DFT results

VAuCu<sub>2</sub>Se<sub>4</sub> (space group #111), temperature: 600, bands: hse06, carriers: holes, doping: 19 by strained cells' levels (r2SCAN, without spin-orbit coupling) => deformation potential constant for holes 1.1 eV
In<sub>3</sub>S<sub>2</sub> (space group #12), temperature: 900, bands: hse06, carriers: holes, doping: 19 by strained cells' levels (r2SCAN, without spin-orbit coupling) => deformation potential constant for holes 3.1 eV
PbS<sub>5</sub> (space group #11), temperature: 300, bands: hse06, carriers: holes, doping: 19 by strained cells' levels (r2SCAN, without spin-orbit coupling) => deformation potential constant for holes 0.9 eV
BaSn5S6 (space group Pmn21), temperature: 600, bands: hse06, carriers: holes, doping: 19 by strained cells' levels (r2SCAN, without spin-orbit coupling) => deformation potential constant for holes 1.7 eV